Crystal, Symmetry, Functional, Result
hexagonal C1 Cs2 O3, No. 194, r2SCAN shifted to the HSE06 gap, refractive index at 589 nm (across c) 1.65; refractive index at 589 nm (along c) 1.55
tetragonal Cu2 Fe1 In2 Pd1 Zr2, No. 115, r2SCAN meta-GGA, mean Bader basin volume (Zr) 14.4 Å³; mean Bader basin volume (Fe) 16.1 Å³; mean Bader basin volume (Pd) 20.2 Å³; mean Bader basin volume (Cu) 15.5 Å³; mean Bader basin volume (In) 18.8 Å³
Rb2PbNpS4, P2/m, HSE06 hybrid DFT, calculated least direct gap 1.85 eV
monoclinic La3 O1 Sn1, No. 12, r2SCAN+rVV10, shear modulus 24.0 GPa; Young's modulus 61.7 GPa; Poisson ratio 0.28; density 6.62 g/cm³; hydrostatic bulk modulus 42.2 GPa; universal anisotropy index 3.6
C16H16N4O3, P-1, r2SCAN+rVV10, electron density of states mass 13 m_e; effective density of conduction states at 300 K 1.2e+21 per cm³; distance to the next conduction band 0.00 eV; hole mass 27 m_e; hole density of states mass 10 m_e; effective density of valence states at 300 K 8.4e+20 per cm³
monoclinic Al1 Ca2 O6 Os1, No. 14, r2SCAN meta-GGA, electron mass (along b) 0.87 m_e; electron mass (along a) 1.4 m_e
Ruddlesden-Popper Sr3Mn2O7, -, HSE06 hybrid DFT, calculated band gap 2.18 eV
tetragonal In8 Mg2 Pt1, No. 123, r2SCAN meta-GGA, interband ε2 (3 eV) 6.1; interband ε2 (5 eV) 2.4